Calculated properties

Within LAK on r2SCAN geometries, a Ga atom (bonded to 4 O; 2.59 Å from the defect) at interstitial H (charge +1; as a hydroxyl; nearest metals Zn at 2.3 Å, Zn at 2.4 Å, Ga at 2.6 Å, Zn at 2.7 Å and Zn at 3.1 Å) in amorphous GaZnO_x (Ga/Zn = 1/2) (remark: such values missed their lab check; a learned potential made the glass; includes a lasting rearrangement of the glass; the sign means little, as η is near 1) is found to have a quadrupole coupling C_Q of ⁷¹Ga of -18.0 MHz.
Within HSE06 on r2SCAN geometries, a Ga atom (neighbours O at 1.84, 1.89 and 1.90 Å; H at 1.55 Å; nearest metal Ga at 2.90 Å; 1.55 Å from the defect) at an O vacancy holding one H (charge +1; as H on metal; the missing O was bonded to 3 Ga; nearest metals Ga at 1.9 Å, Ga at 2.4 Å, Ga at 2.8 Å, Zn at 2.9 Å and Zn at 3.4 Å) in amorphous GaZnO_x (Ga/Zn = 1/1) (remark: such values missed their lab check; a learned potential made the glass) is found to have a quadrupole coupling C_Q of ⁷¹Ga of -27.2 MHz and a field-gradient asymmetry η of 0.59.
A Ga atom (bonded to 6 O; to 5 O without the defect; 2.62 Å from the defect) at interstitial H (charge +1; as a hydroxyl; nearest metals Ga at 2.3 Å, Ga at 2.5 Å, Ga at 2.6 Å, Ga at 3.0 Å and Ga at 3.2 Å) in amorphous InGaO_x (In/Ga = 1/5) was studied in DFT (r2SCAN) (remark: such values missed their lab check; a learned potential made the glass), where its quadrupole coupling C_Q of ⁷¹Ga equals 15.1 MHz and its field-gradient asymmetry η equals 0.77.
Within LAK on r2SCAN geometries, a Ga atom (bonded to 4 O at 1.82 to 1.91 Å) (the lower in coupling of 2 such) in amorphous InGaO_x (In/Ga = 1/2) (undefected host, quenched structure no. 3) (remark: such values missed their lab check; a learned potential made the glass) is found to have a quadrupole coupling C_Q of ⁷¹Ga of -14.3 MHz.
A Ga atom (with a share of the trapped electrons; neighbours O at 1.87, 1.88 and 1.91 Å; nearest metal In at 2.58 Å; 2.49 Å from the defect) at interstitial H (charge -1; as a hydroxyl; nearest metals Zn at 2.4 Å, Ga at 2.5 Å, Ga at 2.5 Å, Ga at 2.6 Å and Zn at 3.3 Å) in amorphous In-Ga-Zn oxide (In:Ga:Zn = 2:1:3) was studied in HSE06 on r2SCAN geometries (remark: such values missed their lab check; a learned potential made the glass; metals trap two of the electrons, and in HSE06 such forms are almost never as stable as charge +1; includes a lasting rearrangement of the glass; the sign means little, as η is near 1), where its quadrupole coupling C_Q of ⁷¹Ga equals -15.2 MHz and its field-gradient asymmetry η equals 0.96.
Within r2SCAN with semicore states, a Ga atom (bonded to 4 O at 1.82 to 1.88 Å) (the higher in coupling of 2 such) in amorphous GaZnO_x (Ga/Zn = 2/1) (undefected host, quenched structure no. 8) (remark: such values missed their lab check; a learned potential made the glass; the sign means little, as η is near 1) is found to have a quadrupole coupling C_Q of ⁷¹Ga of -15.0 MHz.
Within HSE06 on r2SCAN geometries, a Ga atom (with a share of the trapped electrons; neighbours O at 1.86, 1.87 and 1.93 Å; nearest metal Ga at 2.47 Å; 1.64 Å from the defect) at an O vacancy holding one H (charge -1; as H on metal; the missing O was bonded to 1 In, 2 Ga and 1 Zn; nearest metals Ga at 1.6 Å, Ga at 1.8 Å, Zn at 2.5 Å, In at 2.8 Å and Ga at 3.3 Å) in a-InGaZnO (In:Ga:Zn = 2:3:1) (remark: such values missed their lab check; a learned potential made the glass; metals trap two of the electrons, and in HSE06 such forms are almost never as stable as charge +1) is found to have a quadrupole coupling C_Q of ⁷¹Ga of 28.8 MHz and a field-gradient asymmetry η of 0.18.
A Ga atom (bonded to 5 O; 2.59 Å from the defect) at interstitial H (charge +1; as a hydroxyl; nearest metals Ga at 2.3 Å, Ga at 2.5 Å, Zn at 2.6 Å, Ga at 2.6 Å and Zn at 3.1 Å) in amorphous Ga-Zn oxide (Ga:Zn = 5:1) was studied in HSE06 on r2SCAN geometries (remark: such values missed their lab check; a learned potential made the glass), where its quadrupole coupling C_Q of ⁷¹Ga equals -11.1 MHz.
A Ga atom (bonded to 4 O; 3.54 Å from the defect) at an O vacancy with one H 2.6 Å away (charge -1; as H on metal; the missing O was bonded to 2 In and 1 Zn; the metals nearest to the vacant site are In at 1.5 Å, In at 1.9 Å, Zn at 3.3 Å, Zn at 3.4 Å and Zn at 3.5 Å) in amorphous InGaZnO4 of low density (5.53 g/cm³) was studied in HSE06 on r2SCAN geometries (remark: such values missed their lab check; a learned potential made the glass; the structure isn't a minimum in HSE06; metals trap two of the electrons, and in HSE06 such forms are almost never as stable as charge +1), where its quadrupole coupling C_Q of ⁷¹Ga equals 14.4 MHz.
Within HSE06 on r2SCAN geometries, a Ga atom (bonded to 4 O; 3.25 Å from the defect) at an O vacancy holding one H (charge -1; as H on metal; the missing O was bonded to 2 In, 1 Ga and 1 Zn; nearest metals Ga at 1.8 Å, In at 2.1 Å, In at 2.2 Å, Zn at 2.2 Å and In at 3.5 Å) in amorphous In-Ga-Zn oxide (In:Ga:Zn = 5:1:3) (remark: such values missed their lab check; a learned potential made the glass; it may ionize in a larger cell; metals trap two of the electrons, and in HSE06 such forms are almost never as stable as charge +1) is found to have a quadrupole coupling C_Q of ⁷¹Ga of 13.9 MHz.
Within HSE06 on r2SCAN geometries, a Ga atom (bonded to 4 O; 3.65 Å from the defect) at an O vacancy holding two H (charge 0; as two H on metals; the missing O was bonded to 1 Ga and 3 Zn; nearest metals Ga at 1.6 Å, Zn at 2.1 Å, Zn at 2.2 Å, Zn at 2.7 Å and Zn at 3.4 Å) in amorphous In-Ga-Zn oxide (In:Ga:Zn = 1:3:6) (remark: such values missed their lab check; a learned potential made the glass; the sign means little, as η is near 1) is found to have a quadrupole coupling C_Q of ⁷¹Ga of -20.7 MHz.
A Ga atom (bonded to 5 O; 3.31 Å from the defect) at interstitial H (charge -1; as H on metal; nearest metals Ga at 1.6 Å, In at 2.0 Å, Ga at 2.7 Å, In at 2.7 Å and Ga at 3.3 Å) in amorphous InGaO_x (In/Ga = 1/1) was studied in HSE06 on r2SCAN geometries (remark: such values missed their lab check; a learned potential made the glass; usually not the lowest form at this charge), where its quadrupole coupling C_Q of ⁷¹Ga equals 12.4 MHz.
A Ga atom (bonded to 4 O at 1.85 to 1.91 Å) in a-InGaZnO (In:Ga:Zn = 3:2:1) (undefected host, quenched structure no. 6) was studied in LAK on r2SCAN geometries (remark: such values missed their lab check; a learned potential made the glass), where its quadrupole coupling C_Q of ⁷¹Ga equals 18.6 MHz.
Within DFT (r2SCAN), a Ga atom (bonded to 4 O; 2.35 Å from the defect) at an O vacancy holding two H (charge 0; as two H on metals; the missing O was bonded to 4 In; nearest metals In at 2.1 Å, In at 2.2 Å, In at 2.3 Å, In at 2.4 Å and Ga at 3.2 Å) in a-InGaZnO (In:Ga:Zn = 4:1:1) (remark: such values missed their lab check; a learned potential made the glass) is found to have a quadrupole coupling C_Q of ⁷¹Ga of 14.5 MHz and a field-gradient asymmetry η of 0.57.
A Ga atom (bonded to 5 O; 3.42 Å from the defect) at interstitial H (charge -1; as a hydroxyl; nearest metals Ga at 2.5 Å, Ga at 2.5 Å, Ga at 2.7 Å, Ga at 2.9 Å and Ga at 3.1 Å) in amorphous Ga2O3 was studied in LAK on r2SCAN geometries (remark: such values missed their lab check; a learned potential made the glass; metals trap two of the electrons), where its quadrupole coupling C_Q of ⁷¹Ga equals -14.9 MHz.
A Ga atom (neighbours O at 1.82, 1.85 and 1.86 Å; H at 1.56 Å; nearest metal Ga at 3.02 Å; 1.56 Å from the defect) at an O vacancy holding one H (charge +1; as H on metal; the missing O was bonded to 2 In and 2 Ga; nearest metals Ga at 1.9 Å, In at 2.3 Å, Ga at 2.4 Å, In at 2.5 Å and Ga at 3.4 Å) in amorphous InGaO_x (In/Ga = 3/1) was studied in DFT (r2SCAN) (remark: such values missed their lab check; a learned potential made the glass; the structure isn't a minimum in HSE06; includes a lasting rearrangement of the glass), where its quadrupole coupling C_Q of ⁷¹Ga equals 17.4 MHz and its field-gradient asymmetry η equals 0.80.